First-principles data

## Ba$_{2}$SrTi$_{3}$O$_{9}$ (barium strontium titanium oxide) in Amm2, (010)-plane biaxial strain: -1.5%
MACE-MPA-0 (machine-learned potential) results
energy relative to the unstrained structure: 5.820 meV/atom
mean in-plane stress σ$_{∥}$ (positive = tensile): -4.905 GPa

## AgAlSiTe$_{4}$ in I$\bar{4}$
HSE06 results
a: 6.167 Å
unit-cell edge length c: 11.43 Å
D$_{calc}$: 5.146 g/cm3
average distance from each atom to its closest neighbor: 2.584 Å
shortest Ag–X distance (X in the first shell): 2.813 Å
longest center-to-vertex distance in the Ag coordination polyhedron: 2.813 Å

## intermetallic Sc$_{4}$FeAl$_{3}$ in P4/mmm
revTPSS results
average DOS within approximately ±0.2 eV of the Fermi level: 0.350 states/eV per atom

## V$_{2}$GaS$_{4}$ (vanadium gallium sulfide) in I4$_{1}$/amd, uniaxial strain ∥ [110]: +2%
HSE06 results
magnetic moment: 0.00 μB per atom

## BaYNaSe$_{3}$ (barium yttrium sodium selenide) in Cmcm
r2SCAN results
D$_{calc}$: 4.759 g/cm3
average distance from each atom to its closest neighbor: 2.809 Å
a: 4.394 Å
unit-cell edge length b: 14.25 Å
unit-cell edge length c: 10.84 Å
Na-site bond length averaged over the 4 nearest neighbours: 2.669 Å

## intermetallic Y$_{2}$MnCo$_{3}$ in R$\bar{3}$m
LDA results
average DOS within approximately ±0.2 eV of the Fermi level: 1.019 states/eV per atom
spin polarization near the Fermi level: 6.43 %
maximum site-projected spin moment: 1.814 Bohr magnetons

## Bi2RuTiO6 in R-3m, at 3 GPa
r2SCAN results
remark: doubtful: the gap is so narrow that the bands may be crossed or inverted
calculated minimum direct band gap: 0.055 eV

## PbVO$_{3}$ (lead vanadium oxide) in P2$_{1}$/m, ferromagnetic order
mBJ results
calculated E$_{g}$: 2.27 eV